Computed values

## Zr3TiN5 in Cmcm
r²SCAN results
volume: 11.6 Å³/atom

## Na5PI2 (10-14) in R-3m
r²SCAN results
ionization potential: 2.79 eV